Calculated properties

Calculations on H⁺ release on reaction of aqueous [SbF3(OH)]⁻ with H2O to form [SbF3(OH)2]²⁻ with DLPNO-CCSD(T)/CBS//B3LYP-D4 plus ωB97M-V/SMD solvation with no outer waters and a literature proton hydration energy (remark: the same calculation in ωB97M-V/SMD missed its lab check; the method's mean absolute error on like measurements is 4.4 log units) yield an acid dissociation constant (pKa) at 25 °C of 22.4.
With rev-vdW-DF2, we obtain for an adlayer of OH on Al/Co-terminated CoAl(110) (0.91 nm² cell) (remark: lies above a mixture of thinner and denser layers in rev-vdW-DF2) an eΦ at an adsorbate coverage of 6.6 per nm² of 2.69 eV, a layer-averaged Bader charge of the adsorbates at a surface density of 6.6 nm⁻² of -0.87 e, an eΦ at an adsorbate coverage of 8.8 per nm² of 2.35 eV and a layer-averaged Bader charge of the adsorbates at a surface density of 8.8 nm⁻² of -0.88 e.
With CCSD(T)//ωB97X-D3(BJ), we obtain for the gas-phase dissociative electron attachment e⁻ + RhI(CO)3 → Rh(CO)3 + I⁻ (remark: not checked against measurements) a thermochemical threshold at 0 K of -0.18 eV.
With HSE06-D3(BJ)//r²SCAN+rVV10, we obtain for the etch step (*Si)2(*SiH)SiF + HF(g) + H2O(g) → (*Si)2SiF2 + *SiH2 + H2O(g) (HF breaking the Si-Si dimer bond, with H2O as the proton's relay) on Si(100)-(2×1), with one H on each dimer atom (1.18 nm² cell) (remark: r2SCAN+rVV10 missed its lab check on barriers) an activation energy from the adsorbed state of 1.08 eV, an apparent activation barrier relative to the separated reactants of 0.34 eV and a barrier for the reverse step, starting from the adsorbed products of 1.92 eV.
With ωB97M-V//ωB97X-D3(BJ), we obtain for the gas-phase dissociative electron attachment e⁻ + SiI(OMe)2 → SiI(OMe)⁻ + OCH3 (remark: not checked against measurements) a thermochemical threshold at 0 K of 2.02 eV.
Calculations on gaseous As(OMe) (name: methoxoarsenic) with ωB97M-V//ωB97X-D3(BJ) yield an E(cation//cation) − E(cation//neutral) of -0.27 eV and an energy change of the anion on relaxation from the neutral geometry of -0.10 eV.
Calculations on the wet-etch step in which aqueous F⁻ together with NH4⁺ breaks the Ge-Si bond of Ge(SiH3)(OH)2-SiH3 (cluster model for SiGe) (extra explicit H2O: 3, etchant: 1 mol/L, preassociated, mechanism: associative) with PBE0-D3(BJ)/SMD//B3LYP-D4 (remark: this method missed its lab check) yield a free energy of the product complex with respect to the isolated reactants at 25 °C of 18.8 kJ/mol.
Calculations on the gas-phase ion-pair formation e⁻ + Ta(SiH3)F4 → Ta(SiH3)F3⁺ + F⁻ + e⁻ with r²SCAN-D4//ωB97X-D3(BJ) (remark: not checked against measurements) yield a thermochemical threshold at 0 K of 9.98 eV.
Calculations on Zr2NiAs2 in P63/mmc (structure optimized with r2SCAN) with LAK + Boltzmann transport with a constant mean free path (remark: not checked against measurements) yield a relative resistivity change in a transverse magnetic field (orbital effect, averaged over three axes, B times mean free path of 100 T nm) of 3.1 %, a relative resistivity change in a transverse magnetic field (orbital effect, averaged over three axes, B times mean free path of 1000 T nm) of 110 %, an orbital contribution to the longitudinal magnetoresistance at Bλ = 100 T nm, averaged over x, y and z of 1.4 % and an orbital contribution to the longitudinal magnetoresistance at Bλ = 1000 T nm, averaged over x, y and z of 19 %.
Calculations on the band of the O-H stretch of OH bonded to two Al (the higher in wavenumber of 2 such; 2 modes per cell) at the reacting site before the step O-H* + MoOCl4 → O-MoOCl3* + HCl on hydroxylated α-Al2O3(0001) slab bearing 15.3 bridging OH per square nanometer of surface (cell area 1.4 nm²) with GGA-PBEsol (remark: not checked against measurements) yield an IR band intensity per simulation cell (electric field along the surface normal) of 24 km/mol.
With rev-vdW-DF2, we obtain for the elementary step cyclo-CH(SiH2)CHCHCHCH* → (Cp)* + SiH2* on the Si termination of IrSi(011) (cell axes b < a < c) (remark: not checked against measurements) a reaction energy E_rxn, non-interacting separate adsorbates of 0.32 eV.
With transition-state theory on RPBE//r²SCAN+rVV10, we obtain for the reaction H* + H* → H2(g) (recombinative desorption) at two neighbouring atoms of a step's edge (Si-H and Ge-H) on H-covered Si(001)-2×1 with unrebonded SB steps (4.73 nm² cell) (remark: r2SCAN+rVV10 missed its lab check on barriers; a spin crossing wasn't calculated; a state with two lone dangling bonds may have a lower, spin-polarized form) a log10 k (k in s⁻¹) at 400 °C of -0.4, a log10 k (k in s⁻¹) at 600 °C of 3.0, a log10 k (k in s⁻¹) at 800 °C of 5.1 and a log10 k (k in s⁻¹) at 1000 °C of 6.6.
Calculations on pseudomorphic Zn on Al(100) with r²SCAN+rVV10 yield a film strain from lattice misfit, fcc (100) at the same volume per atom as the unstrained state (positive for tension) of 3.7 %.
Calculations on the third activated complex of the reaction in which HF splits the silicon–oxygen bond of Si(OSiH3)2(OCH3)-OSiH3 (a cluster mimicking SiO2) in aqueous solution (3 further explicit waters, etchant at 1 mol/L, associative path; at this point: Si-O breaks) with B3LYP-D4/C-PCM yield an internuclear distance of the scissile Si–O bond to the leaving group of 2.239 Å and an absolute value of the imaginary frequency of 106 cm^-1.
Calculations on ScF3 in R-3c with RPBE//rev-vdW-DF2 (remark: has imaginary modes; on a k-mesh that can miss the band edges) yield a computed band gap Eg of 6.5 eV.
Calculations on N on O's site next to a vacancy of O in wurtzite ZnO in P63mc (charge -1, Cs symmetry, local vibrational mode: the highest of 3) with r2SCAN meta-GGA (remark: its lab check passed, but had no case like this) yield a harmonic frequency of 637 cm^-1 and a harmonic LVM frequency (defect nitrogen as ¹⁵N instead of ¹⁴N) of 619 cm^-1.
With PBE0-D3(BJ), we obtain for gaseous CHCCHCCHCHO a μ of 3.16 D, an energy of the highest occupied molecular orbital (HOMO) of -7.44 eV, a computed ΔE_HOMO-LUMO of 5.52 eV, an E_ZPE of 198.6 kJ/mol and an entropy S°(T) at T = 298 K of 353 J/(mol K).
Calculations on monoclinic (P21/c) ZrO2 with Pb on 6.25% of the cation sites and compensating vacancies on 3.12% of the O sites (stress-free, one quasi-random Zr30Pb2O62 cell) with GGA-PBEsol (remark: not checked against measurements) yield a ΔE vs. Pca2_1 of -17.6 meV per formula unit.
Calculations on the point defect Fe_i in 4H-SiC in P63mc (lowest formation energy configuration for each q) with HSE06 hybrid DFT (remark: not checked against measurements) yield a (+/0) thermodynamic transition level above the valence band edge of 1.96 eV, a pressure coefficient of the (+1/0) transition level relative to the valence band maximum of 3 meV/GPa and a pressure coefficient of EC − ε(+1/0) of 0 meV/GPa.
With r2SCAN meta-GGA, we obtain for an In atom (neighbours O at 2.10, 2.20, 2.23, 2.24 and 2.41 Å; H at 1.80 Å; nearest metal Zn at 3.09 Å; 1.8 Å from the defect) at an O vacancy holding one H (charge -1; as H on metal; the missing O was bonded to 3 In and 1 Ga; nearest metals Ga at 1.5 Å, Zn at 1.9 Å, Ga at 2.2 Å, Zn at 3.2 Å and Ga at 3.3 Å) in a-InGaZnO4 (remark: such values missed their lab check, which had only other elements; a learned potential made the glass; metals trap two of the electrons, and in HSE06 such forms are almost never as stable as charge +1) a nuclear quadrupole interaction constant C_Q(¹¹⁵In) of -290 MHz and a quadrupole asymmetry parameter η of 0.73.
Calculations on gaseous Ag(NH3)⁺ (singlet, cation of: amminesilver) with ωB97X-D3(BJ) yield an energy of zero-point vibrations of 1.050 eV, a lowest harmonic frequency of 363 cm^-1 and a maximum harmonic vibrational wavenumber of 3591 cm^-1.
Calculations on a free-standing (110) film of 4 cation layers cut from monoclinic (P21/c) ZrO2 (bare) with r²SCAN+rVV10 (remark: not checked against measurements) yield an effective coordination number in cation layer 1 from the surface, averaged over both faces of 5.3 and an effective coordination number in cation layer 2 from the surface, averaged over both faces of 6.3.
With HSE06 on r²SCAN geometries, we obtain for an O atom (bonded to 2 In, 1 Ga and 1 Zn; 3.89 Å from the defect) at interstitial H (charge +1; as a hydroxyl; nearest metals Ga at 2.4 Å, In at 2.6 Å, In at 2.7 Å, In at 2.9 Å and In at 3.0 Å) in amorphous In-Ga-Zn-O (In:Ga:Zn = 1:2:1) (remark: such values missed their lab check; a learned potential made the glass) a ¹⁷O quadrupolar coupling constant C_Q of 1.31 MHz.
With DFT-LDA, we obtain for a 3-layer stack of GaS in AbbA CaaC AbbA stacking (sites labeled bottom to top, uppercase for anions and lowercase for cations) (remark: not checked against measurements) a change in average atomic-site electrostatic potential from layer 1 to layer 2 (numbered from the bottom up) of 29.4 mV and a change in average atomic-site electrostatic potential from layer 2 to layer 3 (numbered from the bottom up) of -29.4 mV.
With LAK on r²SCAN geometries, we obtain for an O atom (neighbours In at 2.10 Å (which has 4 O), Zn at 2.13 Å (5 O), In at 2.27 Å (6 O), In at 2.29 Å (4 O); 3.31 Å from the defect) at an O vacancy holding one H (charge 0; as H on metal; the missing O was bonded to 2 In, 1 Ga and 1 Zn; nearest metals Zn at 1.9 Å, In at 1.9 Å, Zn at 2.7 Å, In at 2.7 Å and In at 3.5 Å) in amorphous In-Ga-Zn-O (In:Ga:Zn = 4:1:1) (remark: a learned potential made the glass; it may ionize in a larger cell; this form is never the stable one in HSE06) a s-like net spin within the atom's PAW radius of 0.007 electrons and a l = 1 projected spin population in the atom's PAW augmentation sphere of 0.053 electrons.
With r²SCAN on r²SCAN+rVV10 geometries, we obtain for a surface Si atom (bonded to 4 Ni and Si, and to Si of the adsorbate; 0.1 Å above the adsorbate-free surface's top heavy atom) beside reacted Si2Cl6 (split into Cl4Si2 (on Ni and Si) and 2 × Cl (on Si)) on clean NiSi(010) (Pnma setting, b the shortest axis) (coverage = 0.89/nm2) (remark: the thin slab distorts; the surface is metastable, as it has a lower form; other products may be lower) an initial-state Bader charge of Si (no core hole) of 0.53 e and a Si Bader charge (core-hole state, incl. hole charge) of -0.62 e.
Calculations on the (21-30) 180° domain wall in wurtzite CdSe (IDB*-type boundary kinked every 2½ cells, advancing by displacement of its kinks, biaxially strained by -3% in the plane normal to the polar axis) with r²SCAN+rVV10 yield a d_mean(Cd) inside a domain of 2.618 Å, a d_mean(Cd) at the domain wall of 2.615 Å and a ⟨d(Cd)⟩, saddle point of wall motion of 2.610 Å.
With transition-state theory on PBE0-D3(BJ), we obtain for the gas-phase reaction SiMe3(NEt2) + H2O → SiMe3(OH) + HNEt2 (remark: not checked against measurements; the barrier from the reactants' complex may be much higher) a common logarithm of the pseudo-unimolecular rate constant in s⁻¹ at 200 °C with the co-reactant at 100 Pa of -7.6, a common logarithm of the pseudo-unimolecular rate constant in s⁻¹ at 300 °C with the co-reactant at 100 Pa of -5.9 and a common logarithm of the pseudo-unimolecular rate constant in s⁻¹ at 400 °C with the co-reactant at 100 Pa of -4.8.
With RPBE//rev-vdW-DF2, we obtain for CH3I_ads on iridium (111) (remark: the same calculation in rev-vdW-DF2 missed its lab check on binding energies) a harmonic Gibbs free energy of adsorption at 10 Pa and 200 °C of 0.88 eV, a harmonic Gibbs free energy of adsorption at 10 Pa and 300 °C of 1.10 eV and a harmonic Gibbs free energy of adsorption at 10 Pa and 400 °C of 1.32 eV.
With r²SCAN+rVV10//rev-vdW-DF2, we obtain for the reaction CH3CHCH2* → CH2CHCH2* + H* on Co/Si-terminated CoSi2(110) (remark: not checked against measurements) a reaction energy E_rxn, non-interacting separate adsorbates of 0.21 eV.
With transition-state theory on optB88-vdW//r²SCAN+rVV10, we obtain for PH3 adsorbed on methylated a-SiO2 (SiOCH model) with 2.8 Si-CH3 and 1.4 OH per nm² (supercell area 1.45 nm², p_gas = 10 Pa) (remark: not checked against measurements; one patch of a glass that a learned potential made; the slab may have a lower form) a log10 θeq of the intact molecule at 250 °C, neglecting reactions of -6.1.
With PBEsol + dilute-defect thermodynamics, we obtain for the point defect Ti_i in Al3Ti in I4/mmm (near-⟨001⟩ Ti-Al split interstitial on the Al site, D0_22 phase) (remark: not checked against measurements) an E_f^eff (300 °C, stoichiometric) of 4.61 eV, an effective defect formation energy E_f,eff from the local Arrhenius slope of concentration at 300 °C, off-stoichiometric with 0.2 at.% excess Al of 5.56 eV and an effective defect formation energy E_f,eff from the local Arrhenius slope of concentration at 300 °C, off-stoichiometric with 0.2 at.% excess Ti of 3.65 eV.